compound & symmetry & method & energy of mixing ΔE$_{mix}$ (reference states: GeBiSe$_3$ and GeSbSe$_3$, both in space group R$\bar{3}$) [meV/atom] \\
\hline
Ge2BiSbSe6 & R3 & optPBE-vdW & 0.073 \\